Crystal & Symmetry & Case & Theory & Result \\
\hline
SrCuO$_2$ (strontium copper oxide) & Cmcm & Na on the Sr site, 1 out of 8 & DFT (r2SCAN) & N(E) within ~0.4 eV of E$_F$ 0.164 states/eV per atom \\
Mg-Pt-In compound MgPt$_2$In & P4/mmm & Ag on the Pt site, 1 out of 16 & WC & N(E) within ~0.4 eV of E$_F$ 0.346 states/eV per atom \\
TiNi2 & P63/mmc & (10-10) surface, 8.1 Å film & r²SCAN+rVV10 & N(E) within ~0.2 eV of E$_F$ 1.288 states/eV per atom \\
FrYO$_2$ (francium yttrium oxide) & P6$_3$/mmc & S on the O site, 1 out of 16 & DFT (r2SCAN) & cell parameter a 3.588 Å; unit-cell parameter c 14.64 Å; average bond length at the dopant site (3 nearest neighbors) 2.791 Å; ΔV/V (per-atom volumes) 5.994 % \\
Ag-Ga-Sn compound Ag$_{14}$GaSn & Amm2 & neutral Ag monovacancy (site 5 of 7), 32-atom host supercell, chemical potentials taken from the elemental phases & DFT (PBEsol) & formation energy E$_f$ 1.10 eV \\
Pt$_8$Sb (platinum antimonide) & I4/mmm & - & DFT (PBEsol) & N(E) within ~0.4 eV of E$_F$ 0.957 states/eV per atom \\
Ta-Ni compound Ta$_3$Ni$_2$ & I4/mmm & (110) surface, slab thickness = 6.7 Å & HSEsol & N(E) within ~0.2 eV of E$_F$ 0.950 states/eV per atom \\
BaCuCrAs2 & I-4m2 & neutral Cr-on-Cu antisite, 25-atom cell, from the pure elements & DFT (r2SCAN) & formation energy E$_f$ 0.07 eV \\
NbAs$_2$ (niobium arsenide) & C2/m & Fe on the As site (8-fold site), 1 out of 24 & DFT (r2SCAN) & cell parameter a 9.379 Å; unit-cell edge length b 3.409 Å; unit-cell parameter c 7.844 Å; average bond length at the dopant site (8 nearest neighbors) 2.817 Å; ΔV/V (per-atom volumes) -0.192 % \\
FeLiO$_4$Si & Pc & Na on the Li site, 1 out of 4 & DFT (PBEsol) & net spin magnetic moment per cell 20 μ_B; largest local magnetic moment (spin contribution) 3.712 μ_B \\
Sc-Nb-Pt compound Sc$_2$NbPt$_9$ & P4/mmm & - & hybrid DFT (HSE06) & N(E) within ~0.4 eV of E$_F$ 0.300 states/eV per atom \\
CIn$_4$S$_2$Si & I$\bar{4}$2m & - & PET-OMAD-S+D3(BJ) (machine-learned potential) & enthalpy of formation 0.02 eV/atom \\
Sr-Ag compound Sr$_2$Ag & C2/m & - & r²SCAN+SOC & N(E) within ~0.4 eV of E$_F$ 0.802 states/eV per atom \\
Sr$_3$FeN$_3$ (strontium iron nitride) & P6$_3$/m & neutral Li interstitial, 28-atom supercell & PBEsol+DMFT & maximum long-time d-shell magnetic moment in the paramagnetic phase 2.817 μ_B; instantaneous d-shell moment (maximum over sites) 3.058 μ_B \\
Cd$_4$S$_4$TeZn & R3m & (11$\bar{2}$0) surface, slab thickness = 8.3 Å & DFT (r2SCAN) & E$_{vac}$ − E$_{CBM}$ 4.00 eV \\
Cd$_2$Mg$_2$S$_3$Te & P3m1 & Sb on the Te site, 1 out of 4 & BEEF-vdW & energy of substitution 1.24 eV \\